Simulation summary

Si dangling bond (backed by three C) with added O near the interface of nitrided SiO2 on the polar faces of 4H-SiC, 4H-SiC (0001) Si-face/SiO₂ after nitridation, interface 1, 0.7 Å into the 4H-SiC
functional: r2SCAN
remark: one site in one model; the site was built around H, so may be tight; a lower structure may be missing; the passivant also bonds to other atoms; not checked against measurements
energy required to remove the O atom to a free neutral atom at fixed defect charge -1: 8.18 eV
binding energy relative to an isolated O atom (positive if bound) with the Fermi level at the 4H-SiC valence band maximum: 4.68 eV
oxygen binding energy referenced to the isolated atom (Fermi energy at the center of the 4H-SiC bandgap, positive if favorable): 7.04 eV
binding energy relative to an isolated O atom with the Fermi level at the conduction band minimum of 4H-SiC (positive = bound): 8.18 eV

near-interface Ge DB (three Ge back bonds) with extra O in GeO₂/Ge(001), 1.4 Å deep in Ge, measured from interface 2
functional: HSE06
remark: one site in one model; the site was built around H, so may be tight; a lower structure may be missing; the passivant also bonds to other atoms; not checked against measurements
energy required to remove the O atom to a free neutral atom at fixed defect charge -1: 4.60 eV
energy required to remove O as a free atom with EF at the top of the Ge valence band: 4.48 eV
Eb vs. free O atom (EF at Ge midgap, positive if bound): 4.60 eV
binding energy relative to an isolated O atom with the Fermi level at the Ge conduction band minimum (positive = bound): 4.60 eV